First-principles data

O2 adsorbate on the Ti-terminated face of bare TiN(111), coverage 1.08 per nm², reacted: split into 2 × O (on Ti), 1 O-O bond opened by RPBE (remark: the program warned about an electronic state; may include a change of the slab's magnetic state; the slab's magnetism is unchecked) → shortest bond from adsorbate O to surface Ti 1.97 angstrom
OH on the bare titanium (0001) surface, adsorbed as the whole molecule, 0.84 per square nanometre by rev-vdW-DF2 (remark: the program warned about an electronic state; at best metastable, as a reacted form is lower in r2SCAN+rVV10) → shortest bond from adsorbate O to surface Ti 2.10 angstrom
atomic O adsorbed on bare C54-TiSi2(001), coverage 0.64 per nm² by optB88-vdW (remark: the thin slab distorts; the surface is metastable, as it has a lower form) → shortest bond from adsorbate O to surface Ti 1.88 angstrom
acetic acid adsorbed on bare anatase TiO2(101), adsorbed as the whole molecule, 0.86 per square nanometre by r2SCAN+rVV10 → shortest bond from adsorbate O to surface Ti 2.09 angstrom, d_min(H···O) of O-H···O hydrogen bonds, adsorbate H to acceptor 1.56 angstrom, largest Δd(C-O) on adsorption -0.059 angstrom, largest Δd(O-H) on adsorption 0.049 angstrom, largest change in C–C bond distance upon adsorption -0.008 angstrom
H2O/TiO2-terminated tetragonal SrTiO3(001) (clean), adsorbed as the whole molecule, 0.83 per square nanometre by r2SCAN+rVV10 (remark: the real surface's reconstruction is left out) → shortest bond from adsorbate O to surface Ti 2.17 angstrom, d_min(H···O) of O-H···O hydrogen bonds, adsorbate H to acceptor 1.96 angstrom, largest Δd(O-H) on adsorption 0.019 angstrom
H2O on unpassivated TiC(100), adsorbed as the whole molecule, 0.82 per square nanometre by vdW-DF2 → shortest bond from adsorbate O to surface Ti 2.38 angstrom